When Cd2Be3O5 (space group I-4m2) is calculated with DFT-HSE06, the calculated density is 5.564 g cm⁻³, the average nearest-neighbor distance is 1.791 angstrom, the a is 2.938 angstrom, the lattice parameter c is 22.95 angstrom and the mean O-site bond distance (CN = 4) is 1.885 angstrom.

We ran r2SCAN+rVV10 on SbBTe (space group R-3m) and found that its calculated density is 6.791 g cm⁻³, its average nearest-neighbor distance is 2.591 angstrom, its a is 3.164 angstrom, its lattice parameter c is 44.03 angstrom and its mean Te-site bond distance (CN = 3) is 3.164 angstrom.